{"compound": "hexagonal Zr6CoSn2", "space_group": "P-62m", "method": "LDA", "DOS within ~0.4 eV of EF [states/eV per atom]": 1.084}